Calculated properties

FeCo7H (space group F-43m) was studied in DFT-r2SCAN, where its calculated density equals 8.67 g/cm^3, its decomposition energy (negative if stable) equals 73 meV atom⁻¹, its E<sub>coh</sub> equals 4.43 eV atom⁻¹ and its total density of states (TDOS) at E<sub>F</sub> equals 0.52 per eV per atom.